First-principles data

low-density non-crystalline InGaZnO₄ (mass density 5.53 g/cm³), Zn atom (bonded to 4 O; to 5 O without the defect; 3.69 Å from the defect) at interstitial H (charge +1; as a hydroxyl; nearest metals Zn at 2.4 Å, In at 2.6 Å, In at 2.7 Å, Ga at 2.9 Å and In at 3.4 Å) by LAK on r2SCAN geometries (remark: such values missed their lab check; a learned potential made the glass; includes a lasting rearrangement of the glass) → ⁶⁷Zn quadrupolar coupling constant C_Q 18.0 MHz